Calculated properties

crystal & space group & system & functional & remark & result \\
\hline
HgGeS & P21/m & (10-2) surface & r2SCAN+rVV10 & - & specific surface energy 0.30 J/m^2 \\
Ru2FeSi & R-3m, rhombohedral & - & r2SCAN & - & E_form -0.41 eV per atom \\
Ni3P & I-4 & - & PBEsol+DMFT at 600 K with a fixed double counting & - & smaller of the magnetic-ion shares of the valence and conduction band edge states in DMFT, taken as 0 when no gap exists or a wide band sets it 0.00 % \\
Cu3SiO4 & C2, monoclinic & - & HSE06 & - & net spin moment 0.00 μB per atom \\
K2HgSnS4 & I-42m, tetragonal & - & r2SCAN & - & compression modulus 26 GPa \\
BaPtI6 & C2/c, monoclinic & - & HSE06 & - & theoretical direct band gap 1.67 eV; theoretical fundamental gap including spin–orbit effects 1.26 eV \\
Ti5Fe4Sb4 & R3m, rhombohedral & - & r2SCAN & - & maximum local magnetic moment 1.91 Bohr magnetons; magnetization 0.00 T; absolute DOS spin polarization at EF 0.00 % \\
Mg8Pt2Sn & C2/m, monoclinic & - & r2SCAN & the crystal is unstable & reaction energy for release of solid Mg 0.15 eV per Mg atom \\
CrRh3 & Pm-3m, cubic & - & r2SCAN & - & mean atomic volume 13.6 Å^3/atom \\
Ta2MnFe3 & P63/mmc, hexagonal & (0001) facet & r2SCAN & - & specific surface energy 2.76 J/m^2 \\
NaAu3O4 & C2/m, monoclinic & - & r2SCAN & - & mean atomic volume 15.1 Å^3/atom \\
Rh2Ge3 & R-3c & - & derived from r2SCAN and from the RPA on formation and cohesion (on r2SCAN's orbitals) & - & absolute difference between the RPA and DFT formation energies 0.065 eV per atom \\